First-principles data

| Crystal | Space group | Functional | Remark | Result |
|---|---|---|---|---|
| Al2CTe | I-42d | GGA-PBEsol | - | lowest q = 0 optical phonon frequency ν_opt (minus sign if imaginary) 107.1 cm⁻¹ |
| Ca1 P2 | #11 | GGA-PBEsol | without LO-TO splitting | ω_max(Γ) 405 cm⁻¹ |